| compound | symmetry | system | method | remark | result |
|---|---|---|---|---|---|
| CuAu-I ordered InGaAs₂ | - | tantalum-on-gallium substitution (Ta_Ga), ordered alloy, lowest-energy configuration for each charge state | DD-r²SCAN | not checked against measurements | (+2/+1) thermodynamic transition level above the valence band edge 0.13 eV; pressure coefficient of the (+2/+1) transition level relative to the valence band maximum -24 meV/GPa; pressure coefficient of the (+2/+1) transition level relative to the conduction band, as depth below the CBM 123 meV/GPa |
| diffusion of the N vacancy along the Σ5 (310)[001] symmetric tilt grain boundary in rock-salt ZrN | - | - | DFT-PBEsol | not checked against measurements | migration energy barrier in the [001] direction 2.32 eV; migration energy barrier in the [13̄0] direction 2.61 eV; excess migration barrier over bulk for the easiest direction -1.30 eV; migration barrier in the easiest direction minus the bulk's, plus the segregation energy -1.75 eV |
| Mo | Im-3m | Sb migration by the vacancy mechanism, on Mo's site, paired with a vacancy of Mo | optB86b-vdW on r²SCAN geometries | the same calculation in r2SCAN missed its lab check on differences between solutes | diffusion activation energy at the equilibrium vacancy concentration 3.95 eV; E_a for diffusion at constant c_v 1.05 eV |
| fluorinated anatase TiO₂(101) at 10.3 F/nm² | - | ligand transfer F* + AlCl(CH3)2 → CH3* + AlFCl(CH3), which hands CH3 to a top Ti atom (originally bonded to 4 O and 2 F), 1.16 nm² slab cell | r²SCAN+rVV10 | - | ZPE(TS) − ZPE(separated reactants) 0.08 eV; ΔZPE of reaction (separated reactants → separated products) -0.01 eV |
| silicon carbide (SiC) | #186 | aluminum replacing silicon at the carbon-core 90° Shockley partial basal dislocation, 4H polytype, Burgers vector 1/3⟨1-100⟩, line along ⟨11-20⟩, glide plane (0001), core structure: glide set, with the single-period reconstruction, one defect per 12.3 Å of line | DFT-r2SCAN | - | Al nearest-neighbour distance at the dislocation core (q = -1) 1.98 Å; Löwdin Q(Al), core site, charge state -1 0.82 e; core-centre distance of the minimum-energy site, charge -1 3.1 Å; excess Voronoi cell volume in the defect-free core at its preferred segregation site (charge state -1) 6.3 % |
| a-InGaZnO₄ | - | reaction In-O + H2 → In-H + H-O of one molecule with one In-O bond, min. found across such bonds | rev-vdW-DF2 on r²SCAN+rVV10 geometries | the same calculation in r2SCAN+rVV10 missed its lab check on reaction energies; a learned potential made the glass; the search is unsure in glasses with a metal; reducing the cations instead may be far more favourable; may be too high, as the bonds picked for it gave no value; includes a lasting rearrangement of the glass | net reaction energy E_rxn (reference: molecule in vacuum and empty glass matrix, negative values favorable) 0.00 eV |
| bare, distorted (100) surface of cubic TaN | - | C atom (bonded to N and 5 Ta of the surface) of reacted CF (split into C (on N and Ta) and F (on Ta)), adsorbed at a surface density of 0.65 × 10¹⁴ per cm² | r²SCAN+rVV10 | the thin slab distorts; the surface is metastable, as it has a lower form; other products may be lower | C–N bond length to the surface 1.38 Å; length of the shortest bond from carbon to surface tantalum 2.16 Å; longest adsorbate–surface C–Ta bond 2.75 Å; height above the topmost non-hydrogen atom of the adsorbate-free surface 0.2 Å |
| gaseous In(CH2SiMe3)Cl2 | - | name: dichloro(trimethylsilylmethyl)indium | binary-encounter-Bethe (BEB) theory on G0W0 levels//ωB97X-D3(BJ) | this method missed its lab check | total electron ionization (EI) cross-section maximum 26.5 Å² |
| gaseous NbCl5(NCMe) | - | name: (acetonitrile)pentachloroniobium | binary-encounter-Bethe (BEB) theory on G0W0 levels//ωB97X-D3(BJ) | not checked against measurements | Maxwellian electron-impact ionization rate coefficient at T_e = 2 eV 6.7e-16 m³/s; Maxwellian electron-impact ionization rate coefficient at T_e = 3 eV 6e-15 m³/s; Maxwellian electron-impact ionization rate coefficient at T_e = 5 eV 4.1e-14 m³/s; Maxwellian electron-impact ionization rate coefficient at T_e = 10 eV 2.1e-13 m³/s |
| isolated slab with 6 metal-atom layers built from bulk P42/nmc ZrO₂ in the (101) orientation | - | indexed on a 3.6 × 3.6 × 5.2 Å cell, bare, doped with 1 N for O and 1 F for O per 45 Å² cell, dopants in the outermost cation layer | one-shot HSE06 on r²SCAN+rVV10 orbitals and geometries | not checked against measurements; the k-mesh can miss a band edge | ionization energy of the surface near the dopants 7.47 eV; ionization energy (IE) on the side opposite the dopants 7.72 eV; E_vac − E_CBM at the surface near the dopants 2.20 eV; E_vac − E_CBM at the far surface 2.45 eV; theoretical band gap (counting any surface states) 5.3 eV |
| bare (111)-oriented copper surface | - | surface Cu atom (bonded to 9 Cu, and to In of the adsorbate; level with the adsorbate-free surface's top heavy atom; one of 3 alike) beside intact adsorbed (3-dimethylaminopropyl)dimethylindium, adsorbed at a surface density of 1.14 × 10¹⁴ per cm² | r²SCAN+rVV10 | partly dissociated, with a bond stretched by over 18%; at best metastable, as a reacted form is lower | shortest Cu–Cu bond length 2.49 Å; d_max(Cu–Cu) 2.54 Å; Cu–In bond length to the adsorbate 2.82 Å |
| clean C54-TiSi₂(001) | - | surface Ti atom (bonded to 8 Si, and to Cl of the adsorbate; 0.1 Å above the adsorbate-free surface's top heavy atom; one of 4 alike) beside reacted GeCl4 (split into Ge (on Si) and 4 × Cl (on Ti)), adsorbed at a surface density of 0.64 × 10¹⁴ per cm² | PBEsol ΔSCF on r²SCAN+rVV10 geometries | its lab check passed, but had no case like this; the thin slab distorts; the surface is metastable, as it has a lower form; other products may be lower | E_B(Ti 2p3/2) − E_B(substrate Ti 2p3/2) 0.81 eV |
| amorphous In-Ga-Zn-O (In:Ga:Zn = 1:3:6) | - | Zn atom (bonded to 4 O at 1.90 to 2.00 Å), no defects, quench #8 | r²SCAN with semicore states | such values missed their lab check; a learned potential made the glass | zinc-67 quadrupolar coupling C_Q -16.3 MHz |
| bare (110)-oriented tantalum surface | - | ordered monolayer of the thiol C6HF5S (R-SH → RS* + ½ H2, R = pentafluorophenyl), molecular coverage 3.72 nm⁻², 2 per periodic cell | rev-vdW-DF2 | this kind of calculation missed its lab check; such changes were mostly too negative; a packing with broken molecules is lower, so the layer may not last | work function shift ΔΦ on coating -0.30 eV |
| cubic Y2O3 | Ia-3 | Ge on Y's site next to Si on Y's site, charge +1, spin 1/2, on the Y site with 6 O at a mean 2.28 Å and the Y site with 6 O at a mean 2.28 Å, about C1 symmetry, nucleus: Ge with 3 O at 1.82 to 1.89 Å, part of the defect and with the most spin | DFT-HSE06 | this charge is never the stable one; the isotropic part lacks core polarization | germanium-73 hyperfine tensor eigenvalue closest to zero -758 MHz; ⁷³Ge hyperfine principal value A_2 (ordered by magnitude) -759 MHz; principal component of A(⁷³Ge) with the largest absolute value -809 MHz |
| gaseous MoO2H(iPr-amd)⁻ | - | doublet, anion of: (N,N'-diisopropylacetamidinato)hydridodioxomolybdenum | ωB97X-D3(BJ) | - | Hirshfeld charge of the molybdenum atom 0.63 e; Hirshfeld net atomic charge on each oxygen -0.49 e; Hirshfeld net atomic charge of the lone H substituent at the central Mo -0.17 e; Hirshfeld partial charge of the N,N'-diisopropylacetamidinate (amd) ligand -0.49 e; spin population (Hirshfeld) of the molybdenum atom 0.81; Hirshfeld spin on each O 0.03 |